Calculated properties

[HSE06] Mg3S2Se [Cc]: theoretical maximum bandgap in the neighbourhood of the Fermi energy = 4.068 eV, theoretical occupied-unoccupied gap = 4.068 eV
[PET-OMat-S (machine-learned potential)] InGa3Al2P3Sb2As [P1]: Voigt–Reuss–Hill shear modulus = 32.56 GPa, VRH-averaged elastic modulus E = 82.11 GPa, highest Γ-point phonon frequency of the simulation cell = 360.2 cm^-1, mixing enthalpy with respect to R3 In4Al2P3Sb2As and R3 Ga4Al2P3Sb2As = 12.69 meV/atom, Hill-averaged Poisson ratio = 0.261, hardness (Vickers, empirical estimate) = 4.917 GPa